Computed values

With r2SCAN meta-GGA, we obtain for Y8GeSe3S3 in #166 a reflectance (450 nm) of 27 %, a reflectance (550 nm) of 34 %, a reflectance (633 nm) of 41 % and a reflectance (650 nm) of 45 %.

With r2SCAN meta-GGA, we obtain for Y3PtGa3Sn2 in #189 a reflectance (450 nm) of 52 %, a reflectance (550 nm) of 56 %, a reflectance (633 nm) of 54 % and a reflectance (650 nm) of 54 %.

With r2SCAN meta-GGA, we obtain for La2Zn5Al in #63 a reflectance (450 nm) of 58 %, a reflectance (550 nm) of 58 %, a reflectance (633 nm) of 56 % and a reflectance (650 nm) of 56 %.

With r2SCAN+rVV10, we obtain for YTe2 in #129 a reflectance (450 nm) of 38 %, a reflectance (550 nm) of 26 %, a reflectance (633 nm) of 29 % and a reflectance (650 nm) of 31 %.